Computed values

Task: estimate the RPBE result for atomic F adsorbed on Ru(0001), with a full layer of H in fcc hollows (coverage 0.99 per nm²) (remark: at best metastable, as a reacted form is lower in r2SCAN+rVV10).
Answer: length of the shortest adsorbate-to-surface F-Ru bond 2.04 Å